Simulation summary

| Compound | Symmetry | System | Method | Remark | Result |
|---|---|---|---|---|---|
| 4H-silicon carbide | - | defect pair of O on the C site and a C-site vacancy (O_C–V_C), C_h–C_k site pair, M(q = +1) = 1 μ_B, M(q = 0) = 0 μ_B | DD-r²SCAN | - | total mass-weighted distortion ΔQ (+1/0) 1.32 amu^½ Å; maximum atomic displacement between charge states +1 and 0 0.20 Å |
| IGZO | P2/m | defect pair of N on the O site and Sn on the Ga site (N_O–Sn_Ga), no cation disorder, O site with first shell of 2 Ga + 2 Zn at mean distance 2.03 Å, net spin moment 1 μB in charge state +3 and 0 μB in charge state +2 | HISS | one charge is never the lowest (negative U); the pair isn't bound at some charges | total mass-weighted distortion ΔQ (+3/+2) 3.54 amu^½ Å; maximum atomic displacement between charge states +3 and +2 0.28 Å |
| θ-alumina | C2/m | O-site vacancy (V_O), O site with Al coordination number 3 and average bond distance 1.79 Å, supercell moment 0 μB for charge 0, 1 μB for charge -1 | DD-r²SCAN | - | total mass-weighted distortion ΔQ (0/-1) 1.50 amu^½ Å; maximum atomic displacement between charge states 0 and -1 0.13 Å |
| beta-gallium oxide | - | defect pair of Li on the Ga site and an O-site vacancy (Li_Ga–V_O), O site with 3 Ga neighbours at a mean 1.91 Å and Ga site with 6 O neighbours at a mean 2.00 Å, magnetic moment 1 μ_B at q = -1 and 0 μ_B at q = -2, metastable configuration at q = -2 | HSE | one charge is never the lowest (negative U) | total mass-weighted distortion ΔQ (-1/-2) 5.77 amu^½ Å; maximum atomic displacement between charge states -1 and -2 0.59 Å |
| wurtzite aluminum nitride | - | Sb on the N site (Sb_N), μ_tot(q = 0) = 0 μB, μ_tot(q = -1) = 1 μB | HISS | - | total mass-weighted distortion ΔQ (0/-1) 2.30 amu^½ Å; maximum atomic displacement between charge states 0 and -1 0.19 Å |
| anatase (titanium dioxide) | - | Cr on the Ti site (Cr_Ti), μ_tot(q = +3) = 1 μB, μ_tot(q = +2) = 2 μB | r²SCAN | the same atoms are lower as another defect; the spin is unsure | total mass-weighted distortion ΔQ (+3/+2) 2.29 amu^½ Å; maximum atomic displacement between charge states +3 and +2 0.13 Å |
| HfO2 | Pca21 | Al on Hf's site, net spin 2 μB at charge +1 and 1 μB at charge 0 | DD-r²SCAN | the same atoms are lower as another defect | total mass-weighted distortion ΔQ (+1/0) 3.20 amu^½ Å; maximum atomic displacement between charge states +1 and 0 0.17 Å |
| alpha-gallium nitride | - | defect pair of Si on the Ga site and a Ga-site vacancy (Si_Ga–V_Ga), μ_tot(q = -1) = 1 μB, μ_tot(q = -2) = 0 μB | HISS | - | total mass-weighted distortion ΔQ (-1/-2) 1.71 amu^½ Å; maximum atomic displacement between charge states -1 and -2 0.11 Å |
| beta-silicon nitride | P6_3/m | defect pair of C on the Si site and Ti on the Si site (C_Si–Ti_Si), total magnetic moment 1 μB for q = +1 and 0 μB for q = 0, metastable configuration at q = +1 | DD-r²SCAN | - | total mass-weighted distortion ΔQ (+1/0) 1.24 amu^½ Å; maximum atomic displacement between charge states +1 and 0 0.11 Å |
| cubic yttrium oxide | - | Ni on the Y site (Ni_Y), 6-fold O-coordinated Y site, mean distance 2.28 Å, total magnetic moment 1 μB for q = -2 and 0 μB for q = -3, metastable configuration for q = -3 | r²SCAN | it has rearranged away from the named sites | total mass-weighted distortion ΔQ (-2/-3) 5.15 amu^½ Å; maximum atomic displacement between charge states -2 and -3 0.60 Å |
| substitutional Si on an Al site near the amorphous Al2O3/amorphous SiO2 interface | - | distance to interface 2 = 4.9 Å, in a-Al2O3, O coordination number 5 | HSE | one site in one model; the glass itself may hold the carrier; includes a wider rearrangement of the stack; involves a charge at which the stack's own anions bond to each other; this method missed its lab check; includes rebonding | mass-weighted distortion ΔQ (+3/+1) 20.2 amu^½ Å |
| diamond cubic Si | Fd-3m | Sn on Si's site next to Zn on Si's site, net spin 1 μB at charge -1 and 0 μB at charge -2 | HSE | - | total mass-weighted distortion ΔQ (-1/-2) 1.51 amu^½ Å; maximum atomic displacement between charge states -1 and -2 0.07 Å |
| zinc-blende AlAs | F-43m | vacancy of As, net spin 1 μB at charge 0 and 0 μB at charge -1 | r²SCAN | one charge is never the lowest (negative U) | total mass-weighted distortion ΔQ (0/-1) 3.82 amu^½ Å; maximum atomic displacement between charge states 0 and -1 0.25 Å |
| O vacancy near the interface of HfO2/SiO2 on Si(001) (model 2) | - | 2.0 Å into amorphous HfO2 from interface 3 (the second SiO2/HfO2 interface), site bonded to 3 Hf | HSE | one site in one model; a metastable level; a nearby site is lower; a lower state of another sort isn't counted; this method missed its lab check | mass-weighted distortion ΔQ (+1/0) 6.8 amu^½ Å |
| zinc-blende gallium phosphide | F-43m | P-site vacancy (V_P), μ_tot(q = -2) = 1 μB, μ_tot(q = -3) = 0 μB | r²SCAN | one charge is never the lowest (negative U); the same atoms are lower as another defect | total mass-weighted distortion ΔQ (-2/-3) 4.59 amu^½ Å; maximum atomic displacement between charge states -2 and -3 0.27 Å |
| low quartz (silica) | - | defect pair of Zr on the Si site and an O-site vacancy (Zr_Si–V_O), total magnetic moment 0 μB for q = +2 and 1 μB for q = +1, metastable configuration at q = +1 | r²SCAN | it has rearranged away from the named sites; one charge is never the lowest (negative U); an unsure charge correction | total mass-weighted distortion ΔQ (+2/+1) 17.45 amu^½ Å; maximum atomic displacement between charge states +2 and +1 1.75 Å |
| zinc-blende gallium arsenide | - | Ga-on-As antisite (Ga_As), μ_tot(q = +1) = 3 μB, μ_tot(q = 0) = 2 μB | HSE | the spin is unsure | total mass-weighted distortion ΔQ (+1/0) 2.59 amu^½ Å; maximum atomic displacement between charge states +1 and 0 0.11 Å |
| substitutional Ge on an In site near the amorphous HfO2/amorphous In3GaZn2O8 interface | - | distance to interface 2 = 0.7 Å, in a-In3GaZn2O8, O coordination number 6 | HSE | one site in one model; one charge is only metastable; this method missed its lab check; includes rebonding | mass-weighted distortion ΔQ (+1/-1) 17.1 amu^½ Å |
| rhombohedral LaAlO3 | R-3c | vanadium (V, which isn't a vacancy) on Al's site, net spin 2 μB at charge 0 and 3 μB at charge -1 | HSE | - | total mass-weighted distortion ΔQ (0/-1) 1.74 amu^½ Å; maximum atomic displacement between charge states 0 and -1 0.07 Å |
| B4 zinc oxide | - | defect pair of In on the Zn site and H in an interstitial position (In_Zn–H_i), total magnetic moment 1 μB for q = +1 and 0 μB for q = 0, metastable configuration at q = 0 | HSE | one charge is never the lowest (negative U); the pair isn't bound at some charges | total mass-weighted distortion ΔQ (+1/0) 2.56 amu^½ Å; maximum atomic displacement between charge states +1 and 0 0.30 Å |
| interstitial N atom in the vicinity of the a-Al2O3/a-InGaZn4O7 interface | - | 1.7 Å past interface 1 into the amorphous InGaZn4O7, for q = +3 bound to 1 Al + 2 O, for q = -1 bound to 1 O + 3 Zn | HSE | one site in one model; one charge is only metastable; the glass itself may hold the carrier; not converged with the cell's size; its depth differs with its charge; this method missed its lab check; includes rebonding | mass-weighted distortion ΔQ (+2/0) 23.4 amu^½ Å |
| rutile germanium dioxide | - | Ni on the Ge site (Ni_Ge), μ_tot(q = -1) = 1 μB, μ_tot(q = -2) = 2 μB | r²SCAN | - | total mass-weighted distortion ΔQ (-1/-2) 1.09 amu^½ Å; maximum atomic displacement between charge states -1 and -2 0.10 Å |
| sphalerite zinc selenide | - | Fe on the Zn site (Fe_Zn), μ_tot(q = +1) = 5 μB, μ_tot(q = 0) = 4 μB | HSE | - | total mass-weighted distortion ΔQ (+1/0) 1.80 amu^½ Å; maximum atomic displacement between charge states +1 and 0 0.06 Å |
| Sn on Si's site near the interface of SiO2 on Si0.75Ge0.25(001) strained to Si | - | distance to interface 1 = 1.1 Å, in a-SiO2, O coordination number 4 | HSE | one site in one model; one charge is only metastable; this method missed its lab check; includes rebonding | mass-weighted distortion ΔQ (0/-2) 15.9 amu^½ Å |
| O vacancy in the interface region of nitrided SiO2 on Si(110) | - | distance to interface 1 = 3.4 Å, in a-SiO2, Si coordination number 2 | HSE | one site in one model; one charge is only metastable; this method missed its lab check; includes rebonding | mass-weighted distortion ΔQ (+1/0) 14.5 amu^½ Å |
| zinc-blende SiGe | F-43m | P on Ge's site next to a vacancy of Si, an ordered alloy, net spin 2 μB at charge -1 and 1 μB at charge -2 | r²SCAN | the spin is unsure | total mass-weighted distortion ΔQ (-1/-2) 2.34 amu^½ Å; maximum atomic displacement between charge states -1 and -2 0.12 Å |
| CaF2 | Fm-3m | vacancy of Ca, net spin 1 μB at charge -1 and 0 μB at charge -2 | DD-r²SCAN | - | total mass-weighted distortion ΔQ (-1/-2) 6.28 amu^½ Å; maximum atomic displacement between charge states -1 and -2 1.20 Å |
| hexagonal lanthanum oxide | - | Co on the La site (Co_La), μ_tot(q = +1) = 5 μB, μ_tot(q = 0) = 4 μB | HISS | - | total mass-weighted distortion ΔQ (+1/0) 2.49 amu^½ Å; maximum atomic displacement between charge states +1 and 0 0.14 Å |
| zinc-blende CdTe | F-43m | Pb on Cd's site, net spin 0 μB at charge +2 and 1 μB at charge +1 | DD-r²SCAN | - | total mass-weighted distortion ΔQ (+2/+1) 3.50 amu^½ Å; maximum atomic displacement between charge states +2 and +1 0.12 Å |
| rock-salt magnesium oxide | - | B on the Mg site (B_Mg), μ_tot(q = +1) = 0 μB, μ_tot(q = 0) = 1 μB | DD-r²SCAN | - | total mass-weighted distortion ΔQ (+1/0) 1.53 amu^½ Å; maximum atomic displacement between charge states +1 and 0 0.22 Å |
| H interstitial defect near the Al2SiO5–GaN(0001) interface | - | Ga-face (0001) GaN/amorphous Al2SiO5 interface 1, 1.8 Å on the a-Al2SiO5 side, bonded to 1 O in charge state +1, to 1 Si in charge state -1 | HSE | one site in one model; includes a wider rearrangement of the stack; not converged with the cell's size; its depth differs with its charge; this method missed its lab check; includes rebonding | mass-weighted distortion ΔQ (+1/-1) 15.3 amu^½ Å |
| ordered Hf0.5Zr0.5O2 | Pc | Rh on the Hf site (Rh_Hf), total magnetic moment 0 μB for q = -3 and 1 μB for q = -4, metastable configuration at q = -3 | r²SCAN | it has rearranged away from the named sites; one charge is never the lowest (negative U) | total mass-weighted distortion ΔQ (-3/-4) 4.37 amu^½ Å; maximum atomic displacement between charge states -3 and -4 0.54 Å |